[PBEsol] vacancy-compensated N-doped tetragonal HfO2 (P42/nmc), with N on 3.12% of anion sites and vacancies on 1.56% of O sites, clamped to the polar phase's (111) plane at 0% biaxial strain, in its own lowest orientation, Hf32O61N2 cell (remark: not checked against measurements; the tetragonal cell is distorted, and is tetragonal only on average): shortest lattice parameter of the pseudocubic cell = 5.071 Å, second-longest pseudocubic lattice parameter = 5.091 Å, longest pseudocubic lattice parameter = 5.143 Å
[r2SCAN+rVV10] titanium-doped tetragonal-phase Hf0.5Zr0.5O2 (P42/nmc), doping level 12.5% of cation sites, clamped to the polar phase's (111) plane at 0% biaxial strain, in its own lowest orientation, one quasi-random Hf14Zr14Ti4O64 cell (remark: not checked against measurements; the tetragonal cell is distorted, and is tetragonal only on average): shortest lattice parameter of the pseudocubic cell = 5.040 Å, second-longest pseudocubic lattice parameter = 5.041 Å, longest pseudocubic lattice parameter = 5.254 Å
[r2SCAN+rVV10] antipolar orthorhombic (Pbca) ZrO2 with Ga on 3.12% of the cation sites and Ta on 3.12% of the cation sites, stress-free, one quasi-random Zr30GaTaO64 cell (remark: not checked against measurements): shortest lattice parameter of the pseudocubic cell = 5.022 Å, second-longest pseudocubic lattice parameter = 5.072 Å, longest pseudocubic lattice parameter = 5.243 Å
[r2SCAN] tetragonal (P42/nmc) HfO2:Ca with Ca at a cation-site fraction of 3.12% and compensating V_O at an O-site fraction of 1.56%, clamped to the polar phase's (111) plane at -1% biaxial strain, in its own lowest orientation, one quasi-random Hf31CaO63 cell (remark: not checked against measurements; the tetragonal cell is distorted, and is tetragonal only on average): shortest lattice parameter of the pseudocubic cell = 5.074 Å, second-longest pseudocubic lattice parameter = 5.084 Å, longest pseudocubic lattice parameter = 5.185 Å
[PBEsol] substoichiometric antipolar Pbca HfO2 missing 4.69% of its oxygen atoms, with the vacancies uncompensated, stress-free, Hf32O61 cell (remark: not checked against measurements): shortest lattice parameter of the pseudocubic cell = 4.985 Å, second-longest pseudocubic lattice parameter = 5.015 Å, longest pseudocubic lattice parameter = 5.221 Å
[r2SCAN+rVV10] m-phase ZrO2 (P21/c) containing aluminum at 12.5% and tungsten at 6.25% of all cations, stress-free, one quasi-random Zr26Al4W2O64 cell (remark: not checked against measurements): shortest lattice parameter of the pseudocubic cell = 5.089 Å, second-longest pseudocubic lattice parameter = 5.099 Å, longest pseudocubic lattice parameter = 5.339 Å
[r2SCAN] In-doped m-ZrO2 (P21/c), 12.5 cat% In, with 3.12% compensating O vacancies, stress-free, one quasi-random Zr28In4O62 cell (remark: not checked against measurements): shortest lattice parameter of the pseudocubic cell = 5.184 Å, second-longest pseudocubic lattice parameter = 5.209 Å, longest pseudocubic lattice parameter = 5.353 Å
[PBEsol] germanium-doped tetragonal-phase Hf0.5Zr0.5O2 (P42/nmc), doping level 6.25% of cation sites, clamped to the polar phase's (001) plane at +2% biaxial strain, in its own lowest orientation, one quasi-random Hf15Zr15Ge2O64 cell (remark: not checked against measurements; the tetragonal cell is distorted, and is tetragonal only on average): shortest lattice parameter of the pseudocubic cell = 5.036 Å, second-longest pseudocubic lattice parameter = 5.115 Å, longest pseudocubic lattice parameter = 5.372 Å
[r2SCAN] tetragonal (P42/nmc) HfO2:Ba with Ba at a cation-site fraction of 3.12% and compensating V_O at an O-site fraction of 1.56%, clamped to the polar phase's (001) plane at -2% biaxial strain, in its own lowest orientation, one quasi-random Hf31BaO63 cell (remark: not checked against measurements; the tetragonal cell is distorted, and is tetragonal only on average): shortest lattice parameter of the pseudocubic cell = 4.932 Å, second-longest pseudocubic lattice parameter = 5.164 Å, longest pseudocubic lattice parameter = 5.184 Å
[PBEsol] HfO2 in the monoclinic P21/c phase, clamped to the polar phase's (111) plane at +2% biaxial strain, in its own lowest orientation (remark: not checked against measurements): shortest lattice parameter of the pseudocubic cell = 4.926 Å, second-longest pseudocubic lattice parameter = 5.092 Å, longest pseudocubic lattice parameter = 5.303 Å
[r2SCAN] tetragonal (P42/nmc) HfO2:Al with Al at a cation-site fraction of 12.5% and compensating V_O at an O-site fraction of 3.12%, clamped to the polar phase's (001) plane at +2% biaxial strain, in its own lowest orientation, one quasi-random Hf28Al4O62 cell (remark: not checked against measurements; the tetragonal cell is distorted, and is tetragonal only on average): shortest lattice parameter of the pseudocubic cell = 4.975 Å, second-longest pseudocubic lattice parameter = 5.082 Å, longest pseudocubic lattice parameter = 5.383 Å
[PBEsol] Te-doped m-Hf0.5Zr0.5O2 (P21/c), 6.25 cat% Te, stress-free, one quasi-random Hf15Zr15Te2O64 cell (remark: not checked against measurements): shortest lattice parameter of the pseudocubic cell = 5.133 Å, second-longest pseudocubic lattice parameter = 5.197 Å, longest pseudocubic lattice parameter = 5.315 Å
[PBEsol] P42/nmc polymorph of HfO2 with an overall cation-site Al occupancy of 6.25%, a compensating O-site vacancy fraction of 1.56% and the dopants ordered to fill contiguous cation planes one at a time, perpendicular to the polar polymorph's c axis, stress-free, Hf30Al2O63 cell (remark: not checked against measurements; the tetragonal cell is distorted, and is tetragonal only on average): shortest lattice parameter of the pseudocubic cell = 5.042 Å, second-longest pseudocubic lattice parameter = 5.065 Å, longest pseudocubic lattice parameter = 5.147 Å
[r2SCAN+rVV10] tetragonal P42/nmc phase of Hf0.5Zr0.5O2 with Ca on 3.12% of the cation sublattice, 1.56% of O sites vacant for charge compensation and a further 3.12% vacant without compensation, stress-free, one quasi-random Zr16Hf15CaO61 cell (remark: not checked against measurements): shortest lattice parameter of the pseudocubic cell = 5.072 Å, second-longest pseudocubic lattice parameter = 5.075 Å, longest pseudocubic lattice parameter = 5.164 Å
[PBEsol] polar orthorhombic (Pca21) ZrO2 with Sr on 3.12% of the cation sites and compensating vacancies on 1.56% of the O sites, clamped to the polar phase's (111) plane at -1% biaxial strain, in its own lowest orientation, one quasi-random Zr31SrO63 cell (remark: not checked against measurements): shortest lattice parameter of the pseudocubic cell = 5.038 Å, second-longest pseudocubic lattice parameter = 5.078 Å, longest pseudocubic lattice parameter = 5.244 Å
[r2SCAN+rVV10] Gd-doped m-Hf0.5Zr0.5O2 (P21/c), 6.25 cat% Gd, with 1.56% compensating O vacancies, clamped to the polar phase's (001) plane at +2% biaxial strain, in its own lowest orientation, one quasi-random Hf15Zr15Gd2O63 cell (remark: not checked against measurements): shortest lattice parameter of the pseudocubic cell = 5.159 Å, second-longest pseudocubic lattice parameter = 5.168 Å, longest pseudocubic lattice parameter = 5.374 Å
[r2SCAN] polar orthorhombic (Pca21) Hf0.5Zr0.5O2 with Ca on 3.12% of the cation sites and compensating vacancies on 1.56% of the O sites, clamped to the polar phase's (001) plane at +3% biaxial strain, in its own lowest orientation, one quasi-random Zr16Hf15CaO63 cell (remark: not checked against measurements): shortest lattice parameter of the pseudocubic cell = 4.978 Å, second-longest pseudocubic lattice parameter = 5.207 Å, longest pseudocubic lattice parameter = 5.427 Å
[LDA] Gd-doped m-ZrO2 (P21/c), 6.25 cat% Gd, with 1.56% compensating O vacancies, clamped to the polar phase's (111) plane at +1% biaxial strain, in its own lowest orientation, one quasi-random Zr30Gd2O63 cell (remark: not checked against measurements): shortest lattice parameter of the pseudocubic cell = 4.942 Å, second-longest pseudocubic lattice parameter = 5.063 Å, longest pseudocubic lattice parameter = 5.286 Å
[r2SCAN+rVV10] HfO2 in the monoclinic P21/c phase with cation-site fractions of 6.25% La and 3.12% Ce and a compensating O-site vacancy fraction of 1.56%, stress-free, one quasi-random Hf29La2CeO63 cell (remark: not checked against measurements): shortest lattice parameter of the pseudocubic cell = 5.128 Å, second-longest pseudocubic lattice parameter = 5.231 Å, longest pseudocubic lattice parameter = 5.272 Å
[LDA] vacancy-compensated antipolar Pbca-Hf0.5Zr0.5O2 (6.25 cation% Y, 3.12 cation% Ce, 1.56% of O sites vacant), stress-free, one quasi-random Zr15Hf14Y2CeO63 cell: shortest lattice parameter of the pseudocubic cell = 5.002 Å, second-longest pseudocubic lattice parameter = 5.056 Å, longest pseudocubic lattice parameter = 5.206 Å
[r2SCAN+rVV10] oxygen-deficient, strontium-doped HfO2 in the tetragonal P42/nmc structure (compensating vacancies on 3.12% of O sites, dopants on 6.25% of cation sites and filling one by one the adjacent cation layers stacked along b of the polar cell), stress-free, Hf30Sr2O62 cell (remark: not checked against measurements; the tetragonal cell is distorted, and is tetragonal only on average): shortest lattice parameter of the pseudocubic cell = 5.100 Å, second-longest pseudocubic lattice parameter = 5.113 Å, longest pseudocubic lattice parameter = 5.113 Å
[PBEsol] Y-doped antipolar orthorhombic Pbca ZrO2 with 6.25% Y on the cation sites and 1.56% charge-compensating O vacancies on the O sites, clamped to the polar phase's (111) plane at -2% biaxial strain, in its own lowest orientation, one quasi-random Zr30Y2O63 cell (remark: not checked against measurements): shortest lattice parameter of the pseudocubic cell = 5.005 Å, second-longest pseudocubic lattice parameter = 5.067 Å, longest pseudocubic lattice parameter = 5.219 Å
[r2SCAN] Ce-doped m-Hf0.5Zr0.5O2 (P21/c), 6.25 cat% Ce, clamped to the polar phase's (111) plane at +3% biaxial strain, in its own lowest orientation, one quasi-random Hf15Zr15Ce2O64 cell (remark: not checked against measurements): shortest lattice parameter of the pseudocubic cell = 5.022 Å, second-longest pseudocubic lattice parameter = 5.186 Å, longest pseudocubic lattice parameter = 5.373 Å
[HSE06] O-deficient Si-doped monoclinic Hf0.5Zr0.5O2 (P21/c), 3.12% of cations replaced by Si and 1.56% of O sites vacant without charge compensation, stress-free, one quasi-random Zr16Hf15SiO63 cell (remark: not checked against measurements): shortest lattice parameter of the pseudocubic cell = 5.119 Å, second-longest pseudocubic lattice parameter = 5.160 Å, longest pseudocubic lattice parameter = 5.320 Å
[LDA] substoichiometric antipolar Pbca HfO2 missing 1.56% of its oxygen atoms, with the vacancies uncompensated, clamped to the polar phase's (001) plane at +2% biaxial strain, in its own lowest orientation, Hf32O63 cell (remark: not checked against measurements): shortest lattice parameter of the pseudocubic cell = 4.865 Å, second-longest pseudocubic lattice parameter = 5.076 Å, longest pseudocubic lattice parameter = 5.285 Å
[PBEsol] tetragonal (P42/nmc) Hf0.5Zr0.5O2:Y with Y at a cation-site fraction of 6.25% and compensating V_O at an O-site fraction of 1.56%, clamped to the polar phase's (001) plane at +3% biaxial strain, in its own lowest orientation, one quasi-random Hf15Zr15Y2O63 cell (remark: not checked against measurements; the tetragonal cell is distorted, and is tetragonal only on average): shortest lattice parameter of the pseudocubic cell = 5.069 Å, second-longest pseudocubic lattice parameter = 5.201 Å, longest pseudocubic lattice parameter = 5.411 Å
[PBEsol] monoclinic (P21/c) HfO2 with Ce on 6.25% of the cation sites, clamped to the polar phase's (001) plane at +1% biaxial strain, in its own lowest orientation, one quasi-random Hf30Ce2O64 cell (remark: not checked against measurements): shortest lattice parameter of the pseudocubic cell = 5.096 Å, second-longest pseudocubic lattice parameter = 5.243 Å, longest pseudocubic lattice parameter = 5.300 Å
[r2SCAN] tetragonal (P42/nmc) ZrO2:Al with Al at a cation-site fraction of 6.25% and compensating V_O at an O-site fraction of 1.56%, clamped to the polar phase's (001) plane at -3% biaxial strain, in its own lowest orientation, one quasi-random Zr30Al2O63 cell (remark: not checked against measurements): shortest lattice parameter of the pseudocubic cell = 4.903 Å, second-longest pseudocubic lattice parameter = 5.118 Å, longest pseudocubic lattice parameter = 5.279 Å
[LDA] Sr-doped antipolar orthorhombic Pbca HfO2 with 3.12% Sr on the cation sites and 1.56% charge-compensating O vacancies on the O sites, clamped to the polar phase's (111) plane at -2% biaxial strain, in its own lowest orientation, one quasi-random Hf31SrO63 cell (remark: not checked against measurements): shortest lattice parameter of the pseudocubic cell = 4.927 Å, second-longest pseudocubic lattice parameter = 4.994 Å, longest pseudocubic lattice parameter = 5.150 Å
[PBEsol] vacancy-compensated antipolar Pbca-ZrO2 (3.12 cation% Al, 3.12 cation% Gd, 1.56% of O sites vacant), stress-free, one quasi-random Zr30AlGdO63 cell (remark: not checked against measurements): shortest lattice parameter of the pseudocubic cell = 5.029 Å, second-longest pseudocubic lattice parameter = 5.082 Å, longest pseudocubic lattice parameter = 5.242 Å
[HSE06] Ge-doped monoclinic ZrO2 (P21/c, 12.5% of cation sites) with the dopants successively filling adjacent cation planes perpendicular to the a axis of the polar phase, stress-free, Zr28Ge4O64 cell (remark: not checked against measurements): shortest lattice parameter of the pseudocubic cell = 5.103 Å, second-longest pseudocubic lattice parameter = 5.128 Å, longest pseudocubic lattice parameter = 5.321 Å
[PBEsol] Be-doped antipolar orthorhombic Pbca ZrO2 with 9.38% Be on the cation sites and 4.69% charge-compensating O vacancies on the O sites, stress-free, one quasi-random Zr29Be3O61 cell (remark: not checked against measurements): shortest lattice parameter of the pseudocubic cell = 5.054 Å, second-longest pseudocubic lattice parameter = 5.077 Å, longest pseudocubic lattice parameter = 5.207 Å